First-principles data

Q: What does DFT (PBEsol) give for GaInSbN in #129?
A: The ΔE$_f$ is 0.39 eV per atom.

Q: What does r2SCAN+D3(BJ) give for InGeS$_3$ in #162?
A: The ΔE$_f$ is -0.60 eV per atom.

Q: What does optPBE-vdW give for RbInAsH in P3m1?
A: The ΔE$_f$ is -0.36 eV per atom.

Q: What does AM05 give for MgZnSiS4 in Imma (remark: doubtful: it includes the strain energy of another functional's geometry)?
A: The ΔE$_f$ is -0.70 eV per atom.

Task: estimate the HSE06 hybrid DFT result for HgHfTe$_2$ in #156 (remark: doubtful: it includes the strain energy of another functional's geometry).
Answer: ΔE$_f$ -0.73 eV per atom

Task: estimate the HSE06 hybrid DFT result for TlAg$_2$BSe$_4$ in #82.
Answer: ΔE$_f$ -0.21 eV per atom

Q: What does PET-OMAD-S (machine-learned potential) give for Al6PAs4Sb in P3m1?
A: The ΔE$_f$ is -0.37 eV per atom.

Q: What does SevenNet-0 (machine-learned potential) give for Y$_2$MgO$_4$ in #64?
A: The ΔE$_f$ is -3.19 eV per atom.

Q: What does r2SCAN meta-GGA give for half-Heusler SnAlLi?
A: The ΔE$_f$ is -0.25 eV per atom.

Q: What does DFT (PBEsol) give for MoPb$_2$CaO$_6$ in #12?
A: The ΔE$_f$ is -1.94 eV per atom.

Q: What does HSE06 hybrid DFT give for Al$_3$AsSb$_2$ in #115 (remark: doubtful: it includes the strain energy of another functional's geometry)?
A: The ΔE$_f$ is -0.37 eV per atom.

Q: What does r2SCAN meta-GGA give for YSF in #186?
A: The ΔE$_f$ is -3.27 eV per atom.

Q: What does optB88-vdW give for AlIn$_2$N$_2$Sb in #156 (remark: doubtful: it includes the strain energy of another functional's geometry)?
A: The ΔE$_f$ is -0.18 eV per atom.

Q: What does PET-OMat-S (machine-learned potential) give for mitrofanovite Pt$_3$Te$_4$ (remark: doubtful: it includes the strain energy of another functional's geometry)?
A: The ΔE$_f$ is -0.23 eV per atom.

Task: estimate the BEEF-vdW result for AlGa$_2$As$_3$ in #36.
Answer: ΔE$_f$ -0.38 eV per atom

Q: What does r2SCAN+rVV10 give for BIn$_3$N$_3$P in #38?
A: The ΔE$_f$ is -0.17 eV per atom.

Q: What does DFT (PBEsol) give for LaIrGe$_2$Sn in #107?
A: The ΔE$_f$ is -0.67 eV per atom.

Q: What does r2SCAN meta-GGA give for BeBaGeO$_4$ in #8?
A: The ΔE$_f$ is -2.66 eV per atom.

Task: estimate the LAK result for Al$_2$In$_2$PSb$_3$ in #160 (remark: doubtful: it includes the strain energy of another functional's geometry).
Answer: ΔE$_f$ -0.26 eV per atom

Q: What does DFT (PBEsol) give for HfNa$_2$Br$_2$I$_4$ in #12?
A: The ΔE$_f$ is -1.35 eV per atom.

Q: What does HSE06 hybrid DFT give for AlHg$_2$CuSe$_4$ in #121?
A: The ΔE$_f$ is -0.55 eV per atom.

Task: estimate the PET-OMAD-S (machine-learned potential) result for GaS in Pnnm.
Answer: ΔE$_f$ -0.60 eV per atom
In experiments on GaS (P63/mmc), the formation enthalpy is -196 kJ/mol.

Task: estimate the DFT (PBEsol) result for Ti$_4$Zr$_4$SiGe$_3$ in #107.
Answer: ΔE$_f$ -0.82 eV per atom

Q: What does r2SCAN meta-GGA give for NiPtTi$_2$Ge$_2$ in #115?
A: The ΔE$_f$ is -0.85 eV per atom.

Task: estimate the DFT (PBEsol) result for Zn$_2$HgTe$_3$ in #156.
Answer: ΔE$_f$ -0.29 eV per atom

Q: What does r2SCAN+SOC give for Ru$_3$W in #59?
A: The ΔE$_f$ is -0.03 eV per atom.

Q: What does HSE06 hybrid DFT give for Ti4MoWC4 in Pm?
A: The ΔE$_f$ is -0.77 eV per atom.

Q: What does BLYP give for CoGe2 in Pnnm (remark: doubtful: it includes the strain energy of another functional's geometry)?
A: The ΔE$_f$ is 0.13 eV per atom.

Task: estimate the RPA@r2SCAN result for Ge$_3$C in #166 (remark: doubtful: it includes the strain energy of another functional's geometry).
Answer: ΔE$_f$ 0.53 eV per atom

Q: What does r2SCAN meta-GGA give for Zr3CoNi2Al3 in P-62m?
A: The ΔE$_f$ is -0.61 eV per atom.

Q: What does PET-OMat-S (machine-learned potential) give for Rh$_4$Cr in #87?
A: The ΔE$_f$ is -0.06 eV per atom.

Task: estimate the SOGGA11 result for IrV in #11.
Answer: ΔE$_f$ -0.55 eV per atom